1. threefold vacancy beside Ta and La in HfO2 at Δμ(O) = −1 eV: r2SCAN (Freysoldt) trap depth of the first electron 1.78 eV, optical ionization energy of the first trapped electron 2.97 eV, effective U 0.428 eV, E<sub>b</sub> 1.36 eV